DFT results

formula & system & method & remark & result \\
\hline
F-43m GaAs containing 8.1×10²⁰ cm⁻³ of Be_Ga defects (3.7% of Ga sites) & periodic array of neutral dopants, at the undoped r2SCAN lattice, no spin-orbit coupling & LAK on r2SCAN geometries & not checked against measurements & hole–dopant scattering potential (rms matrix element × cell volume) for states 0.64 Å⁻¹ apart and 0.34 eV from the band edge 13 eV Å³ \\
F-43m InAs containing 2.8×10²⁰ cm⁻³ of C_As defects (1.56% of As sites) & periodic array of neutral dopants, at the undoped r2SCAN+rVV10 lattice, no spin-orbit coupling & r²SCAN & not checked against measurements & hole–dopant scattering potential (rms matrix element × cell volume) for states 0.45 Å⁻¹ apart and 0.17 eV from the band edge 11 eV Å³ \\